Ti5As6 in P-31m was studied in the RPA on formation and cohesion (on PBEsol's orbitals) (remark: from hcp Ti and grey As), where its random-phase-approximation (RPA) formation energy equals -0.82 eV per atom.
Within r²SCAN+U, Cr2TeO5 in P21/m is found to have a maximum on-site magnetic moment of 2.45 μB, a magnetisation μ0M of 0.00 T and a ferromagnetic stabilization energy relative to the lowest competing magnetic order of -25 meV per magnetic atom.